First-principles data

orthorhombic Sc3Al5 (space group Cmcm); r2SCAN; imaginary part of the dielectric constant due to interband transitions at 3 eV 12; imaginary part of the dielectric constant due to interband transitions at 5 eV 12